Simulation summary

compound, symmetry, case, method, remark, result
monoclinic Al7BN8, "Cm, #8", "lithium atom occupying an aluminum lattice site, chemically ordered alloy, 4b site, 4 N neighbors, mean bond length 1.90 Å", r2SCAN, this charge state isn't settled, "net atomic charge of Li from Bader analysis, defect charge state +4 0.86 e; net atomic charge of Li from Bader analysis, defect charge state +1 0.87 e; net atomic charge of Li from Bader analysis, defect charge state -2 0.87 e"
HfZrO4, P21, "interstitial Li, an ordered alloy", r2SCAN, -, "net atomic charge of Li from Bader analysis, defect charge state +1 0.86 e"